DFT results

Formula & Space group & Case & Method & Remark & Mode kinetic energy fraction on the defect Be & Fraction of the mode's kinetic energy on one N atom 1.59 Å from the defect Be atom & Tilt of the defect Be atom's oscillation direction away from the c-axis [degrees] \\
\hline
wurtzite GaN & P63mc & Ca on Ga's site next to interstitial Be, charge +1, C1 but nearly Cs symmetry, local vibrational mode: the highest of 9 found about its light atoms, mainly a stretch of N-Be & r²SCAN & further local modes may be missing & 0.67 & 0.29 & 89 \\